Simulation summary

1. RbTa₂AsS₂ (space group P6₃/mmc), (0001) face: r2SCAN+rVV10 work function φ 2.45 eV